Task: estimate the PBE result for a Ge-on-P substitution (site 1 of 3) in ordered In0.5Ga0.5P0.75As0.25 in #160 (Ge doping level: 8.33%).
Answer: theoretical energy gap between occupied and unoccupied states 0.000 eV